Simulation summary

According to r²SCAN+rVV10 shifted to the HSE06 gap, KAlP2S6 (space group Fdd2) has a direct absorption onset at α = 1 μm⁻¹ of 4.27 eV, a theoretical absorption onset relative to the band gap of 0.73 eV, a direct absorption onset at α = 10 μm⁻¹ of 4.48 eV, an absorption coefficient at 589 nm from direct transitions of 0.00 per μm and a photovoltaic efficiency limit of a 0.5 μm film from direct optical transitions of 0.0 %. According to r2SCAN, HfRh5As (space group P4/mmm) has a Bader volume averaged over Hf sites of 11.7 Å³, a Bader volume averaged over Rh sites of 16.3 Å³ and a Bader volume averaged over As sites of 13.3 Å³. At the r²SCAN+U level, Ac2MgMnO6 (space group Fm-3m) shows a net magnetization of 0.0 μB per atom. At the r²SCAN+U level, Bi2ZnFeO6 (space group R3) shows an energy above the convex hull of 88 meV/atom, a mass density of 8.31 g/cm³ and a formation enthalpy with spin-orbit coupling of -1.294 eV per atom.